DFT results

crystal  space group  system  theory  surface energy γ [J m⁻²]
monoclinic BaCsSiTe3(131) surface  C2/m  -  r2SCAN  0.26
SrCu2Si  P63/mmc  (10-12) surface  r2SCAN  1.06
hexagonal Hf2CsTe3(10-11) surface  P-6m2  -  r2SCAN  0.37
TiTa3Si2  F222  (130) surface  r2SCAN  2.70